Calculated properties

Crystal & Space group & System & Theory & Remark & Result & measured \\
\hline
HfTe$_2$ & P6$_3$mc & at 3 GPa & rVV10 & without LO-TO splitting & highest optical phonon frequency at Γ 186 1/cm & - \\
ordered MgSe$_{0.5}$Te$_{0.5}$ & R3m & - & rMS-RPBEl & - & formation energy -1.07 eV atom⁻¹ & - \\
Cu$_2$GaScTe$_4$ & I$\bar{4}$ & - & mBEEF & - & computed E$_g$ (direct) 1.191 eV & - \\
MgHf$_2$Au$_3$ & P4/mmm & - & r2SCAN+rVV10 & - & formation energy -0.50 eV atom⁻¹ & - \\
NaLaAuAs & F$\bar{4}$3m & - & PBEsol & doubtful: the gap is so narrow that the bands may be inverted & electron effective mass m* 0.12 mₑ & - \\
SiGe2 & C2221 & - & N12-SX & doubtful: it includes the strain energy of another functional's geometry & mixing energy relative to Ge and Si in the P43212 structure 26.69 meV per atom & - \\
MgTlO6I & P312 & at 16 GPa & HSE06 & without LO-TO splitting & highest optical phonon frequency at Γ 818 1/cm & - \\
ordered Mg$_{0.75}$Hg$_{0.25}$O & Pmm2 & - & r2SCAN & - & density 5.544 g/cm^3; average nearest-neighbor distance 2.033 Å; a-axis lattice constant 3.561 Å; unit-cell edge length b 4.418 Å; lattice parameter c 6.425 Å; mean distance d$_{avg}$ of the 5 nearest atoms from the Hg site 2.250 Å & - \\
CsAuF6 & R-3m & - & CAM-B3LYP & - & volume per atom 19.1 Å³/atom & - \\
InGa3N4 & P3m1 & - & vdW-DF3-opt1 & - & volume per atom 12.4 Å³/atom & - \\
Pd$_2$AgGa$_2$ & P$\bar{3}$m1 & - & r2SCAN & - & electronic DOS in a window of about ±0.2 eV centered on the Fermi energy 0.335 states/eV per atom & - \\
SrMgO4 & C2 & - & vdW-DF2 & - & orientationally averaged effective hole mass (harmonic average) 2.022 mₑ & - \\
Ba$_2$BiNbO$_6$ & R$\bar{3}$ & - & r2SCAN & - & formation energy -2.70 eV atom⁻¹ & - \\
Pb$_2$Ge$_3$C & Cm & - & HSE06 & - & volume per atom 23.8 Å³/atom & - \\
Heusler MnPd$_2$In & - & at 2.5 GPa & PBEsol & - & volume per atom 15.4 Å³/atom & - \\
MgAl$_2$Se$_4$ & I$\bar{4}$2m & +3% biaxial strain in the (001) plane, other dimensions held & DD-r2SCANH & - & computed E$_g$ (direct) 3.628 eV & - \\
Pd$_4$Ni & Immm & - & r2SCAN & - & density 11.27 g/cm^3; average nearest-neighbor distance 2.660 Å; a-axis lattice constant 2.741 Å; unit-cell edge length b 3.816 Å; lattice parameter c 13.64 Å; mean distance d$_{avg}$ of the 12 nearest atoms from the Pd site 2.729 Å & - \\
LiCo$_2$GaO$_4$ & I$\bar{4}$2m & - & PBEsol & not the ground state & bulk modulus B 116 GPa & - \\
ScBi3Se2Te4 & Pm & - & SevenNet-0+D3(BJ) (machine-learned potential) & - & formation energy -0.58 eV atom⁻¹ & - \\
ordered Al$_{0.5}$Ga$_{0.5}$Sb$_{0.25}$As$_{0.75}$ & Pmm2 & - & GFN1-xTB (tight binding) & without LO-TO splitting & highest optical phonon frequency at Γ 358 1/cm & - \\
RbInO$_2$ & R$\bar{3}$m & - & PBEsol+D3 & - & isotropic shear modulus μ (Hill approximation) 50.55 GPa; Hill Young's modulus E$_H$ 128.3 GPa; elastic tensor component C$_{11}$ 172.9 GPa; elastic tensor component C$_{12}$ 65.61 GPa; elastic tensor component C$_{13}$ 46.80 GPa & - \\
LiLa$_2$NbO$_6$ & P2$_1$/c & +1% biaxial strain in the (001) plane & PBEsol & - & volume per atom 12.8 Å³/atom & - \\
Cs$_2$AgTaSe$_4$ & Fddd & - & PBEsol & - & computed E$_g$ (direct) 2.236 eV & - \\
ordered Cd$_{0.5}$Mg$_{0.5}$S$_{0.5}$Se$_{0.5}$ & P$\bar{4}$m2 & - & AM05 & - & volume per atom 25.6 Å³/atom & - \\
NaCl$_2$ & I4/mmm & - & mBEEF & - & volume per atom 27.6 Å³/atom & - \\
zinc-blende CdSe & - & -3% uniaxial strain along [110] & LDA & without LO-TO splitting & highest optical phonon frequency at Γ 183 1/cm & unstrained CdSe (zincblende, F-43m): zone-centre TO phonon 169 cm⁻¹ (300 K) \\
Ta$_2$IrCo$_3$ & R$\bar{3}$m & - & HISS & doubtful: the cells may be in different spin or electronic states, so their differences needn't come from the stated change & volume per atom 14.2 Å³/atom & - \\
LuTiSn & P4/nmm & - & HSE06 & - & electronic DOS in a window of about ±0.2 eV centered on the Fermi energy 0.656 states/eV per atom & - \\
BaLaZn$_2$Si$_2$ & P$\bar{3}$m1 & +2% biaxial strain in the (0001) plane & r2SCAN & - & volume per atom 25.3 Å³/atom & - \\
RuCuZn & P4/nmm & - & r2SCAN & - & formation energy -0.07 eV atom⁻¹ & - \\
TiWCu & I4mm & - & SevenNet-l3i5 (machine-learned potential) & doubtful: it relaxed to a cell whose proportions differ from the given one's by over 8%; without LO-TO splitting & highest optical phonon frequency at Γ 176 1/cm & - \\
ScTaO4 & I41/a & - & LDA & - & electron effective mass m* 1.63 mₑ & - \\